HSE06 predicts that the (Hf<sub>Al</sub>–Hf<sub>Al</sub>) defect complex in θ-Al<sub>2</sub>O<sub>3</sub> in C2/m (in its lowest form at each charge) (remark: the supercell may bias an open shell's anisotropy; not checked against measurements) has a minimum principal component of the elastic dipole tensor, charge state +1, Fermi level at the valence band maximum (positive for expansion) of 25.8 eV, an intermediate principal value of the force dipole tensor (elastic dipole, positive for dilation of the crystal) in the +1 charge state, E<sub>F</sub> at the valence band top of 27.8 eV and a maximum eigenvalue of the elastic dipole tensor P<sub>ij</sub> for q = +1 and E<sub>F</sub> = E<sub>VBM</sub> (positive = expansive) of 33.0 eV.